Calculations on an O atom (bonded to 1 Ga and 2 Zn; 2.63 Å from the defect) at interstitial H (charge -1; as H on metal; nearest metals In at 1.9 Å, In at 2.0 Å, Zn at 2.2 Å, Ga at 3.2 Å and Zn at 3.3 Å) in amorphous InGaZnO4 of low density (5.53 g/cm³) with r2SCAN (remark: such values missed their lab check; a learned potential made the glass; usually not the lowest form at this charge) yield a ¹⁷O C_Q of 4.73 MHz and an electric field gradient asymmetry parameter of 0.81.